{"compound": "TiNbS4", "space_group": "I4_1/a", "method": "PET-OMat-S (machine-learned potential)", "energy per atom referenced to the R-3m structure [meV atom⁻¹]": -76.85}
{"compound": "TiZrO4", "space_group": "Cmmm", "method": "MACE-MPA-0+D3(BJ) (machine-learned potential)", "energy per atom referenced to the R-3m structure [meV atom⁻¹]": -87.47}
{"compound": "Pb2SSe", "space_group": "R-3m", "system": "started as Cm", "method": "BLYP", "energy per atom referenced to the R-3m structure [meV atom⁻¹]": 0.00}
{"compound": "graphite (C)", "space_group": "P6_3/mmc", "method": "DFT (LDA)", "remark": "doubtful: it includes the strain energy of another functional's geometry", "energy per atom referenced to the R-3m structure [meV atom⁻¹]": -0.67}
{"compound": "HfZrO4", "space_group": "P2_1/c", "method": "DFT (PBE)", "remark": "doubtful: it includes the strain energy of another functional's geometry", "energy per atom referenced to the R-3m structure [meV atom⁻¹]": -53.74}
{"compound": "CdCl2", "space_group": "P-4m2", "method": "PBE+D3", "remark": "doubtful: it includes the strain energy of another functional's geometry", "energy per atom referenced to the R-3m structure [meV atom⁻¹]": 63.26}
{"compound": "Mg3ZnO4", "space_group": "Cmmm", "method": "DFT (PBEsol)", "energy per atom referenced to the R-3m structure [meV atom⁻¹]": -3.08}
{"compound": "SnGe", "space_group": "F-43m", "method": "DFT (PBE)", "energy per atom referenced to the R-3m structure [meV atom⁻¹]": -77.00}
{"compound": "AuAg", "space_group": "Pm-3m", "method": "SCAN", "remark": "doubtful: it includes the strain energy of another functional's geometry", "energy per atom referenced to the R-3m structure [meV atom⁻¹]": 3.58}
{"compound": "zinc-blende MgO", "method": "DFT (PBE)", "energy per atom referenced to the R-3m structure [meV atom⁻¹]": 45.20}
{"compound": "MgCl2", "space_group": "Pmma", "method": "r²SCAN+D4", "energy per atom referenced to the R-3m structure [meV atom⁻¹]": 154.9}
{"compound": "GeSb2Te4", "space_group": "I-4m2", "method": "LAK", "remark": "doubtful: it includes the strain energy of another functional's geometry", "energy per atom referenced to the R-3m structure [meV atom⁻¹]": -29.49}